DFT results

At the r2SCAN+rVV10 level, a Cl atom (bonded to Al of the surface) of the adsorbed product of the step SiMe3Cl → SiMe3* + Cl* on clean α-Al$_2$O$_3$(0001) (θ = 0.73 nm⁻²) (remark: the product may have lower forms) shows a distance from adsorbate Cl to the bonded surface Al atom of 2.15 Å and a vertical distance above the highest heavy atom of the adsorbate-free surface of 2.6 Å.
At the r2SCAN+rVV10 level, a Cl atom (in AlCl2H5HfN3; bonded to Al; accepting 2 H bonds from N) of the adsorbed product of the step Hf-N-H* + AlCl3 → Hf-N-AlCl2* + HCl (earlier: HfCl4 binds at N-H and loses Cl as HCl, then NH3 replaces the grafted group's Cl with NH2, releasing HCl (three times)) on β-Si3N4(0001) with 6.0 NH2 and 6.0 NH per nm² (coverage 0.67 per nm²) (remark: the product may have lower forms) shows an internuclear distance of the chlorine-aluminum bond of 2.20 Å, a minimum H···A hydrogen-bond distance with this atom as acceptor A and N as donor of 2.46 Å and a vertical distance above the highest heavy atom of the adsorbate-free surface of 2.7 Å.
At the r2SCAN+rVV10 level, a Cl atom (in AlCl2; bonded to Al) of reacted AlMeCl2 (split into AlCl2 (on Ir and O) and CH3 (on O)) on 0.25 ML O(fcc)/Ir(111)-(2×2) (θ = 0.98 nm⁻²) (remark: other products may be lower) shows an internuclear distance of the chlorine-aluminum bond of 2.10 Å and a vertical distance above the highest heavy atom of the adsorbate-free surface of 2.7 Å.
According to r2SCAN+rVV10, a Cl atom (bonded to Al; accepting an H bond from O) of intact adsorbed AlMe2Cl on (0001) face of SiC (4H polytype) bearing one OH per uppermost Si atom (θ = 1.02 nm⁻²) (remark: an idealized termination) has an internuclear distance of the chlorine-aluminum bond of 2.20 Å, an accepted H-bond length (H···acceptor, O donor) of 2.05 Å and a vertical distance above the highest heavy atom of the adsorbate-free surface of 2.5 Å.
According to r2SCAN+rVV10, a Cl atom (in AlCl2; bonded to Al) of the adsorbed product of the step O-H* + AlCl3 → O-AlCl2* + HCl on OH-terminated amorphous SiO$_2$ (4.1 OH nm⁻²) (θ = 0.69 nm⁻²) (remark: one small patch, and a learned potential made the glass; the surface is metastable, as it has a lower form; the product may have lower forms) has an internuclear distance of the chlorine-aluminum bond of 2.09 Å and a vertical distance above the highest heavy atom of the adsorbate-free surface of 2.2 Å.
According to r2SCAN+rVV10, a Cl atom (bonded to Al and Ni of the surface) of reacted WCl6 (split into Cl4W (on Al and Ni) and 2 × Cl (on Al and Ni)) on pristine NiAl (110) facet (θ = 1.08 nm⁻²) (remark: other products may be lower) has a distance from adsorbate Cl to the bonded surface Al atom of 2.28 Å, a distance from adsorbate Cl to the bonded surface Ni atom of 2.35 Å and a vertical distance above the highest heavy atom of the adsorbate-free surface of 1.8 Å.
According to r2SCAN+rVV10, a Cl atom (bonded to Al) of intact adsorbed AlCl3 on pristine MgO (100) facet (θ = 0.71 nm⁻²) has an internuclear distance of the chlorine-aluminum bond of 2.12 Å and a vertical distance above the highest heavy atom of the adsorbate-free surface of 3.1 Å.
At the r2SCAN+rVV10 level, a Cl atom (bonded to Al) of intact adsorbed AlCl3 on Mo(110), with half a layer of O in threefold hollows (2×1) (coverage 0.89 per nm²) (remark: at best metastable, as a reacted form is lower) shows an internuclear distance of the chlorine-aluminum bond of 2.07 Å and a vertical distance above the highest heavy atom of the adsorbate-free surface of 3.4 Å.
At the r2SCAN+rVV10 level, a Cl atom (in AlCl2; bonded to Al) of reacted AlCl3 (split into AlCl2 (on Al and N) and Cl (on Al)) on bare AlN(10-10) (coverage 1.08 per nm²) (remark: other products may be lower) shows an internuclear distance of the chlorine-aluminum bond of 2.15 Å and a vertical distance above the highest heavy atom of the adsorbate-free surface of 2.4 Å.
According to r2SCAN+rVV10, a Cl atom (bonded to Al, and to Si of the surface; one of 2 alike) of intact adsorbed AlCl3 on pristine p(2×2)-reconstructed Si(100) with buckled dimers (θ = 0.85 nm⁻²) has an internuclear distance of the chlorine-aluminum bond of 2.30 Å, a distance from adsorbate Cl to the bonded surface Si atom of 2.38 Å and a vertical distance above the highest heavy atom of the adsorbate-free surface of 1.8 Å.
At the r2SCAN+rVV10 level, a Cl atom (bonded to Al and 2 Ru of the surface; one of 3 alike) of reacted Si2Cl6 (split into Cl3Si2 (on Ru) and 3 × Cl (on Al and Ru)) on pristine RuAl (110) facet (θ = 1.00 nm⁻²) (remark: other products may be lower) shows a distance from adsorbate Cl to the bonded surface Al atom of 2.34 Å, a shortest Cl(adsorbate)–Ru(surface) bond length of 2.45 Å, a maximum bond length r$_{max}$(Cl–Ru_surf) of 2.48 Å and a vertical distance above the highest heavy atom of the adsorbate-free surface of 1.9 Å.